{"formula": "TiRuNiAl", "sg": "F-43m", "xc": "LDA", "D(E) averaged from about 0.2 eV below to about 0.2 eV above E_F [states/eV per atom]": 0.720, "average v_F [10⁵ m/s]": 3.348}
{"formula": "ScZr4TaSi4", "sg": "P4/m", "xc": "PBEsol", "D(E) averaged from about 0.2 eV below to about 0.2 eV above E_F [states/eV per atom]": 0.802, "modulus of rigidity (Hill average) [GPa]": 95.29, "modulus of elasticity (Hill average) [GPa]": 234.6, "single-crystal elastic constant C11 [GPa]": 278.2, "single-crystal elastic constant C12 [GPa]": 81.15, "single-crystal elastic constant C13 [GPa]": 95.87}
{"formula": "Ga4InN2As3", "sg": "R3m, rhombohedral", "xc": "PBEsol", "D(E) averaged from about 0.2 eV below to about 0.2 eV above E_F [states/eV per atom]": 0.097, "modulus of rigidity (Hill average) [GPa]": 39.16, "modulus of elasticity (Hill average) [GPa]": 102.0, "single-crystal elastic constant C11 [GPa]": 138.7, "single-crystal elastic constant C12 [GPa]": 63.61, "single-crystal elastic constant C13 [GPa]": 48.16}
{"formula": "Al4Ir5Mo", "sg": "P4/mmm, tetragonal", "xc": "BEEF-vdW", "D(E) averaged from about 0.2 eV below to about 0.2 eV above E_F [states/eV per atom]": 0.354}
{"formula": "PdNiP", "sg": "P-62m, hexagonal", "xc": "optB86b-vdW", "D(E) averaged from about 0.2 eV below to about 0.2 eV above E_F [states/eV per atom]": 0.651}
{"formula": "MnSr2O3", "sg": "Immm, orthorhombic", "case": "+1% axial strain in the [010] direction", "xc": "AM05", "D(E) averaged from about 0.2 eV below to about 0.2 eV above E_F [states/eV per atom]": 0.176, "spin polarization P close to the Fermi level [%]": -31.54, "maximum local spin moment [Bohr magnetons]": 3.273}
{"formula": "VCoGe", "sg": "P63/mmc", "case": "-0.8% biaxial strain in the (0001) plane", "xc": "vdW-DF3-opt1", "remark": "doubtful: the average over energy may be far from the value at the Fermi level itself, and can even change the other way", "D(E) averaged from about 0.2 eV below to about 0.2 eV above E_F [states/eV per atom]": 1.040}
{"formula": "Ti2AgAl3", "sg": "P3m1", "xc": "vdW-DF-C09", "D(E) averaged from about 0.2 eV below to about 0.2 eV above E_F [states/eV per atom]": 0.712}
{"formula": "Cu3CdRh2", "sg": "Cmmm, orthorhombic", "xc": "PBEsol", "D(E) averaged from about 0.2 eV below to about 0.2 eV above E_F [states/eV per atom]": 1.003, "modulus of rigidity (Hill average) [GPa]": 61.30, "modulus of elasticity (Hill average) [GPa]": 165.1, "ν (Hill average)": 0.347, "longitudinal sound velocity v_l (polycrystalline) [km s⁻¹]": 4.971, "speed of sound (shear waves, polycrystal) [km s⁻¹]": 2.408}
{"formula": "L12 Pt3Ag", "sg": "Pm-3m", "case": "-1% uniaxial strain along [110]", "xc": "r2SCAN", "remark": "doubtful", "D(E) averaged from about 0.2 eV below to about 0.2 eV above E_F [states/eV per atom]": 0.878}
{"formula": "Ta2CSi", "sg": "Pmn21, orthorhombic", "xc": "HSEsol+SOC", "D(E) averaged from about 0.2 eV below to about 0.2 eV above E_F [states/eV per atom]": 0.247}
{"formula": "WZrTiN3", "sg": "P-6, hexagonal", "case": "using the TiNbWN3 cell parameters", "xc": "PBEsol", "D(E) averaged from about 0.2 eV below to about 0.2 eV above E_F [states/eV per atom]": 0.488, "ħω_p (directional average) [eV]": 3.540, "unscreened plasma energy in the basal plane [eV]": 3.694, "ħω_p,c [eV]": 3.209, "orientation-averaged ρλ product [10⁻¹⁶ Ω m²]": 13.90, "ρλ perpendicular to the c-axis [10⁻¹⁶ Ω m²]": 13.09}
{"formula": "TiSeTe", "sg": "P-3m1", "xc": "HISS", "D(E) averaged from about 0.2 eV below to about 0.2 eV above E_F [states/eV per atom]": 0.251}
{"formula": "WRu3", "sg": "P63/mmc", "xc": "TM", "D(E) averaged from about 0.2 eV below to about 0.2 eV above E_F [states/eV per atom]": 1.063}
{"formula": "MnHgCdMgO4", "sg": "Cm, monoclinic", "case": "using the MgCdHgZnO4 cell parameters", "xc": "HSE06", "D(E) averaged from about 0.2 eV below to about 0.2 eV above E_F [states/eV per atom]": 0.070, "spin polarization P close to the Fermi level [%]": 74.93, "maximum local spin moment [Bohr magnetons]": 4.105}
{"formula": "AlInSe2Te", "sg": "Cm, monoclinic", "case": "-0.8% biaxial strain parallel to (001)", "xc": "r2SCAN+D3(BJ)", "D(E) averaged from about 0.2 eV below to about 0.2 eV above E_F [states/eV per atom]": 0.054, "strain energy [meV per atom]": 1.330, "average in-plane normal stress (+ tensile, − compressive) [GPa]": -1.030}